| compound | case | method | remark | result |
|---|---|---|---|---|
| a-Si2N2O whose surface holds 1.7 NH2, 3.4 OH and 3.4 NH per nm² | surface Si atom (bonded to O and 3 N, and to O of the adsorbate; 2.0 Å below the adsorbate-free surface's top heavy atom) beside intact adsorbed butanal, areal coverage of 0.85 per square nanometer | r2SCAN+rVV10 | one small patch, and a learned potential made the glass; the surface is metastable, as it has a lower form | r(Si-O) 1.65 angstrom; length of the shortest silicon–nitrogen bond 1.80 angstrom; longest Si–N bond 2.09 angstrom; r(Si_surf–O_ads) 1.70 angstrom |
| pristine C54 TiSi2(001) | Si atom (bonded to O and 3 C) of intact adsorbed SiMe3(OMe), areal coverage of 0.64 per square nanometer | r2SCAN+rVV10 | the thin slab distorts; the surface is metastable, as it has a lower form; at best metastable, as a reacted form is lower; a bond of the surface opens | r(Si-O) 1.72 angstrom; r(Si-C) 1.86 angstrom; z − z(top heavy atom of the adsorbate-free surface) 3.5 angstrom |